DFT results

compound & space group & case & method & a-axis ρ₀λ figure of merit in the constant-mean-free-path approximation [×10⁻¹⁶ Ω m²] & ρλ along the c axis at constant λ [×10⁻¹⁶ Ω m²] & resistivity-mean free path product ρλ in the constant-λ approximation (from the orientationally averaged conductivity) [×10⁻¹⁶ Ω m²] \\
\hline
ZrCo2Si2 & I4/mmm & r2SCAN structure & DFT-r2SCAN & 16.8 & 8.70 & 12.8 \\